GGA-PBE run on PrNi3Ge2 (space group P6/mmm) finished: energy of formation = -0.48 eV/atom
HSE run on Tm2S3 (space group R-3c) finished: energy of formation = -2.29 eV/atom